At the HSE06 level, a titanium interstitial (Tiᵢ) in tetragonal HfO₂ (chemical potentials referenced to the elemental phases) (remark: a lower state may be missing; a hybrid suits this metal reservoir poorly; not checked against measurements) shows an E_form (EF at midgap) of -0.30 eV, a favored charge state for the Fermi level at the gap center of 4 e, a formation energy in the +4 charge state with the Fermi level at the valence band maximum of -12.93 eV, a formation energy in the +3 charge state with the Fermi level at the valence band maximum of -9.59 eV, a formation energy in the +2 charge state with the Fermi level at the valence band maximum of -5.87 eV and a formation energy in the +1 charge state with the Fermi level at the valence band maximum of -1.43 eV.

According to rev-vdW-DF2 with HSE06 band edges, a chlorine interstitial (Clᵢ) in rutile MgF₂ (chemical potentials referenced to the elemental phases) (remark: a lower state may be missing; not checked against measurements) has an E_form (EF at midgap) of 3.33 eV and a favored charge state for the Fermi level at the gap center of -1 e.

According to rev-vdW-DF2 with HSE06 band edges, a calcium dopant on a silicon site (Ca_{Si}) in Si₂ON₂ (Cmc2₁, #36) (chemical potentials referenced to the elemental phases) (remark: not converged with the cell's size; not checked against measurements) has an E_form (EF at midgap) of 3.06 eV and a favored charge state for the Fermi level at the gap center of -2 e.

According to r²SCAN with HSE06 band edges, a lead dopant on a gallium site (Pb_{Ga}) in CuAu-I GaAlAs₂ (ordered alloy, elemental reference states for all atomic chemical potentials) (remark: not checked against measurements) has an E_form (EF at midgap) of 1.67 eV and a favored charge state for the Fermi level at the gap center of 1 e.

At the r²SCAN with HSE06 band edges level, a molybdenum dopant on a tin site (Mo_{Sn}) in rutile SnO₂ (chemical potentials referenced to the elemental phases) (remark: not checked against measurements) shows an E_form (EF at midgap) of -1.66 eV and a favored charge state for the Fermi level at the gap center of 2 e.

At the HSE06 level, a hydrogen dopant on an oxygen site (H_{O}) in α-TeO₂ (P4₁2₁2, #92) (chemical potentials referenced to the elemental phases) (remark: not checked against measurements) shows an E_form (EF at midgap) of 2.44 eV, a favored charge state for the Fermi level at the gap center of 1 e, a formation energy in the +1 charge state with the Fermi level at the valence band maximum of 0.34 eV and a formation energy in the -1 charge state with the Fermi level at the valence band maximum of 6.01 eV.

According to r²SCAN with HSE06 band edges, a zirconium dopant on a boron site (Zr_{B}) in c-BN (chemical potentials referenced to the elemental phases) (remark: not converged with the cell's size; not checked against measurements) has an E_form (EF at midgap) of 8.60 eV and a favored charge state for the Fermi level at the gap center of 1 e.

According to rev-vdW-DF2 with HSE06 band edges, a chromium dopant on an aluminum site (Cr_{Al}) in In₃AlAs₄ (P-43m, #215) (ordered alloy, elemental reference states for all atomic chemical potentials) (remark: not checked against measurements) has an E_form (EF at midgap) of 1.90 eV and a favored charge state for the Fermi level at the gap center of 1 e.

According to r²SCAN with HSE06 band edges, a lanthanum dopant on a zinc site (La_{Zn}) in ZnO (chemical potentials referenced to the elemental phases) (remark: not converged with the cell's size; not checked against measurements) has an E_form (EF at midgap) of -4.30 eV and a favored charge state for the Fermi level at the gap center of 1 e.

According to HSE06, interstitial C in YAl3N4 (Cm) (an ordered alloy, with the pure elements as reservoirs) (remark: a lower state may be missing; not checked against measurements) has an E_form (EF at midgap) of 2.61 eV, a favored charge state for the Fermi level at the gap center of 1 e, a formation energy in the +4 charge state with the Fermi level at the valence band maximum of -2.73 eV, a formation energy in the +2 charge state with the Fermi level at the valence band maximum of -1.11 eV, a formation energy in the +1 charge state with the Fermi level at the valence band maximum of 0.74 eV and a formation energy in the 0 charge state with the Fermi level at the valence band maximum of 3.27 eV.

According to rev-vdW-DF2 with HSE06 band edges, a ruthenium interstitial (Ruᵢ) in wurtzite BeO (chemical potentials referenced to the elemental phases) (remark: a lower state may be missing; an unsure finite-size correction; not checked against measurements) has an E_form (EF at midgap) of 12.48 eV and a favored charge state for the Fermi level at the gap center of 2 e.

At the HSE06 level, a sulfur dopant on a nitrogen site (S_{N}) in InN (chemical potentials referenced to the elemental phases) (remark: an unsure finite-size correction; not checked against measurements) shows an E_form (EF at midgap) of -2.10 eV, a favored charge state for the Fermi level at the gap center of 1 e and a formation energy in the +1 charge state with the Fermi level at the valence band maximum of -2.43 eV.

According to rev-vdW-DF2 with HSE06 band edges, B on Mo's site in 3R-MoS2 (R3m) (with the pure elements as reservoirs) (remark: not checked against measurements) has an E_form (EF at midgap) of 4.75 eV and a favored charge state for the Fermi level at the gap center of -1 e.

At the HSE06 level, As on Zr's site in HfZrO4 (P-1) (an ordered alloy, with the pure elements as reservoirs) (remark: a hybrid suits this metal reservoir poorly; not checked against measurements) shows an E_form (EF at midgap) of 8.15 eV, a favored charge state for the Fermi level at the gap center of -1 e, a formation energy in the +1 charge state with the Fermi level at the valence band maximum of 6.21 eV and a formation energy in the -1 charge state with the Fermi level at the valence band maximum of 10.87 eV.

At the HSE06 level, a lanthanum dopant on a germanium site (La_{Ge}) in alpha-GeTe (R3m, #160) (chemical potentials referenced to the elemental phases) (remark: a hybrid suits this metal reservoir poorly; not checked against measurements) shows an E_form (EF at midgap) of -3.04 eV, a favored charge state for the Fermi level at the gap center of 1 e and a formation energy in the +1 charge state with the Fermi level at the valence band maximum of -3.41 eV.

At the rev-vdW-DF2 with HSE06 band edges level, a carbon dopant on a sulfur site (C_{S}) in Ge₄Se₃S (P-1, #2) (ordered alloy, elemental reference states for all atomic chemical potentials) (remark: not checked against measurements) shows an E_form (EF at midgap) of 3.35 eV and a favored charge state for the Fermi level at the gap center of -2 e.

According to r²SCAN with HSE06 band edges, a germanium dopant on a boron site (Ge_{B}) in Al₇BN₈ (Cm, #8) (ordered alloy, elemental reference states for all atomic chemical potentials) (remark: not checked against measurements) has an E_form (EF at midgap) of 0.24 eV and a favored charge state for the Fermi level at the gap center of 1 e.

According to r²SCAN with HSE06 band edges, a fluorine dopant on an oxygen site (F_{O}) in B-Ta₂O₅ (occupying 8f with 2 Ta neighbours averaging 1.92 Å, pure elements as chemical-potential references) (remark: not checked against measurements) has an E_form (EF at midgap) of -1.52 eV and a favored charge state for the Fermi level at the gap center of 1 e.

According to r²SCAN+rVV10 with HSE06 band edges, a fluorine interstitial (Fᵢ) in GaSb (chemical potentials referenced to the elemental phases) (remark: an unsure finite-size correction; a lower state may be missing; not checked against measurements) has an E_form (EF at midgap) of -2.54 eV and a favored charge state for the Fermi level at the gap center of -1 e.

According to HSE06, a selenium dopant on an arsenic site (Se_{As}) in GaAs (chemical potentials referenced to the elemental phases) (remark: not checked against measurements) has an E_form (EF at midgap) of -0.17 eV, a favored charge state for the Fermi level at the gap center of 1 e and a formation energy in the +1 charge state with the Fermi level at the valence band maximum of -0.85 eV.

At the rev-vdW-DF2 with HSE06 band edges level, a barium dopant on a carbon site (Ba_{C}) in 4H-SiC (at the 2b position with 4 silicon neighbors averaging 1.88 Å away, atoms exchanged with the elements in their pure form) (remark: not converged with the cell's size; not checked against measurements) shows an E_form (EF at midgap) of 12.09 eV and a favored charge state for the Fermi level at the gap center of 2 e.

At the r²SCAN+rVV10 with HSE06 band edges level, a magnesium interstitial (Mgᵢ) in monoclinic As₂Se₃ (P2₁/c, #14) (chemical potentials referenced to the elemental phases) (remark: a lower state may be missing; not checked against measurements) shows an E_form (EF at midgap) of -1.27 eV and a favored charge state for the Fermi level at the gap center of 2 e.

At the HSE06 level, a calcium dopant on a silicon site (Ca_{Si}) in beta-Si₃N₄ (P6₃/m, #176) (chemical potentials referenced to the elemental phases) (remark: not checked against measurements) shows an E_form (EF at midgap) of 3.56 eV, a favored charge state for the Fermi level at the gap center of -2 e, a formation energy in the 0 charge state with the Fermi level at the valence band maximum of 6.52 eV, a formation energy in the -1 charge state with the Fermi level at the valence band maximum of 7.53 eV and a formation energy in the -2 charge state with the Fermi level at the valence band maximum of 9.33 eV.

At the rev-vdW-DF2 with HSE06 band edges level, P on O's site in B-Nb2O5 (C2/c) (on the 4e site with 2 Nb neighbours at a mean 1.93 Å, with the pure elements as reservoirs) (remark: a lower state may be missing; an unsure finite-size correction; not checked against measurements) shows an E_form (EF at midgap) of -1.11 eV and a favored charge state for the Fermi level at the gap center of 7 e.